An oxygen divacancy (VO–VO) in m-HfO2 (charge +1, spin 1/2, on the O site with 4 Hf at a mean 2.20 Å and the O site with 3 Hf at a mean 2.08 Å, about C1 symmetry, nucleus: Hf with 6 O at 2.04 to 2.22 Å, 6.28 Å from the atom with the most spin) was studied in PBEsol on HSE06 geometries (remark: hardly checked against measurements for such a metal; the orbital term is left out, and may be large; the isotropic part lacks core polarization), where its ¹⁷⁷Hf Fermi contact hyperfine interaction equals 37.9 MHz and its b(¹⁷⁷Hf) in A∥ = a + 2b equals 4.27 MHz.